Simulation summary

## Mg$_3$Zn$_2$Cu (Cmmm, no. 65)
v2-sregTM results
mean density of states in a window of roughly ±0.2 eV centred on E$_F$: 0.289 states/eV per atom

## Ta2Hf2MoP5 (P-6m2)
AM05 results
mean density of states in a window of roughly ±0.2 eV centred on E$_F$: 0.589 states/eV per atom

## KSmSe$_2$ (R$\bar{3}$m, no. 166)
WC results
mean density of states in a window of roughly ±0.2 eV centred on E$_F$: 2.012 states/eV per atom
average Fermi velocity: 0.548 10⁵ m/s
spin polarisation in the vicinity of the Fermi level: 99.95 %
largest local magnetic moment (spin contribution): 5.323 Bohr magnetons

## AuAgIn (F-43m)
DFT (PBEsol) results
mean density of states in a window of roughly ±0.2 eV centred on E$_F$: 0.390 states/eV per atom
average Fermi velocity: 11.26 10⁵ m/s
shear modulus (VRH average): 1.72 GPa
VRH Young's modulus: 5.14 GPa
C$_{11}$: 90.51 GPa
C$_{12}$: 87.49 GPa

## LaNiGa$_3$ (I4mm, no. 107)
SOGGA results
mean density of states in a window of roughly ±0.2 eV centred on E$_F$: 0.492 states/eV per atom

## Cu3Au-type Ni$_3$Sn, under uniaxial strain of +1.6% in the [001] direction, other dimensions fixed
WC results
mean density of states in a window of roughly ±0.2 eV centred on E$_F$: 0.707 states/eV per atom
average Fermi velocity: 1.444 10⁵ m/s

## YTaAs (I4/mmm)
DFT (PBEsol) results
mean density of states in a window of roughly ±0.2 eV centred on E$_F$: 0.629 states/eV per atom
shear modulus (VRH average): 67.05 GPa
VRH Young's modulus: 170.9 GPa
C$_{11}$: 184.7 GPa
C$_{12}$: 135.6 GPa
C$_{13}$: 66.85 GPa

## NiAg$_5$ (Cmmm, no. 65), +0.75% (001) biaxial strain
LDA (VWN) results
mean density of states in a window of roughly ±0.2 eV centred on E$_F$: 0.391 states/eV per atom

## Y$_3$PdAg$_2$ (P4/mmm, no. 123)
hybrid DFT (HSE06) results
mean density of states in a window of roughly ±0.2 eV centred on E$_F$: 0.645 states/eV per atom

## SrAg$_5$ (F$\bar{4}$3m, no. 216), using the LaAg$_5$ cell parameters
SCAN results
mean density of states in a window of roughly ±0.2 eV centred on E$_F$: 0.464 states/eV per atom

## LaAgMgCd$_4$ (P4/mmm, no. 123)
HSE12s results
mean density of states in a window of roughly ±0.2 eV centred on E$_F$: 0.663 states/eV per atom
shear modulus (VRH average): 16.74 GPa
VRH Young's modulus: 44.82 GPa
C$_{11}$: 73.03 GPa
C$_{12}$: 24.68 GPa
C$_{13}$: 39.23 GPa

## WTiSi2 (Imm2)
vdW-DF-cx results
mean density of states in a window of roughly ±0.2 eV centred on E$_F$: 0.376 states/eV per atom
average Fermi velocity: 5.082 10⁵ m/s

## LaScPt$_2$ (Amm2, no. 38)
DFT (r2SCAN) results
mean density of states in a window of roughly ±0.2 eV centred on E$_F$: 0.662 states/eV per atom
average Fermi velocity: 4.024 10⁵ m/s

## RhAg4 (I4/m)
HISS results
mean density of states in a window of roughly ±0.2 eV centred on E$_F$: 0.262 states/eV per atom

## La$_2$AlSi (Pmc2$_1$, no. 26)
rev-vdW-DF2 results
mean density of states in a window of roughly ±0.2 eV centred on E$_F$: 1.001 states/eV per atom

## MoP2 (Cmc21), -1.5% uniaxial strain along [100], other dimensions held
DFT (r2SCAN) results
mean density of states in a window of roughly ±0.2 eV centred on E$_F$: 0.150 states/eV per atom
strain energy per atom: 3.365 meV atom⁻¹
uniaxial stress (tension positive): -5.006 GPa

## NiB$_4$ (R$\bar{3}$m, no. 166), -1% (0001) biaxial strain
SG4 results
mean density of states in a window of roughly ±0.2 eV centred on E$_F$: 0.166 states/eV per atom
strain energy per atom: 1.917 meV atom⁻¹
average of the two in-plane principal stresses (tension taken as positive): -4.170 GPa

## ZrCu$_2$Ga (Fm$\bar{3}$m, no. 225)
DFT (PBEsol) results
mean density of states in a window of roughly ±0.2 eV centred on E$_F$: 0.294 states/eV per atom
average Fermi velocity: 7.504 10⁵ m/s
shear modulus (VRH average): 41.12 GPa
VRH Young's modulus: 112.7 GPa
C$_{11}$: 177.1 GPa
C$_{12}$: 127.9 GPa

## Au$_2$Ga$_2$Se$_3$Te (R3m, no. 160), using the Tl$_2$Ga$_2$Se$_3$Te cell parameters
r2SCAN+D3(BJ) results
mean density of states in a window of roughly ±0.2 eV centred on E$_F$: 0.341 states/eV per atom

## Sc$_2$RuIn (P4/mmm, no. 123), at 1 GPa
hybrid DFT (HSE06) results
mean density of states in a window of roughly ±0.2 eV centred on E$_F$: 0.247 states/eV per atom
average Fermi velocity: 7.346 10⁵ m/s

## Sr2Au3Ge (R-3m)
PBEsol+SOC results
mean density of states in a window of roughly ±0.2 eV centred on E$_F$: 0.400 states/eV per atom

## Ca$_3$Al (P$\bar{6}$m2, no. 187)
BEEF-vdW results
mean density of states in a window of roughly ±0.2 eV centred on E$_F$: 1.177 states/eV per atom
average Fermi velocity: 2.765 10⁵ m/s
shear modulus (VRH average): 5.65 GPa
VRH Young's modulus: 15.47 GPa
C$_{11}$: 24.11 GPa
C$_{12}$: 19.91 GPa

## CaAlIn$_5$ (P4/mmm, no. 123)
DFT (PBEsol) results
mean density of states in a window of roughly ±0.2 eV centred on E$_F$: 0.358 states/eV per atom
shear modulus (VRH average): 14.32 GPa
VRH Young's modulus: 38.86 GPa
C$_{11}$: 69.43 GPa
C$_{12}$: 28.91 GPa
C$_{13}$: 37.78 GPa

## HfMo$_2$N (P4/nmm, no. 129)
hybrid DFT (HSE06) results
mean density of states in a window of roughly ±0.2 eV centred on E$_F$: 0.269 states/eV per atom